Simulation summary

According to HSE06 + SOC, holes in 2H-SiC (space group P63mc) has an absolute Seebeck coefficient S(T = 300 K) at doping level N = 1e+18 cm⁻³ of 575 uV/K, an absolute Seebeck coefficient S(T = 300 K) at doping level N = 1e+19 cm⁻³ of 378 uV/K, an absolute Seebeck coefficient S(T = 300 K) at doping level N = 1e+20 cm⁻³ of 189 uV/K and an absolute Seebeck coefficient S(T = 300 K) at doping level N = 1e+21 cm⁻³ of 62 uV/K.